Sc3BiSeTe5 (space group #8), biaxially strained by -2% in the (100) plane
functional: r2SCAN+rVV10
E(ε) − E(0): 6.929 meV atom⁻¹
average of the two in-plane principal stresses (tension taken as positive): -1.881 GPa

PtSnSeS2 (space group #12), biaxially strained by -1.5% in the (010) plane
functional: r2SCAN+rVV10
E(ε) − E(0): 1.634 meV atom⁻¹
average of the two in-plane principal stresses (tension taken as positive): -0.741 GPa